Q: What does MS2 give for In3Sb3SeTe2S6 [Cm] (remark: doubtful: it includes the strain energy of another functional's geometry)?
A: The ΔE_mix vs. Cm In3Sb3SeTe8 and Cm In3Sb3SeS8 is 24.25 meV per atom.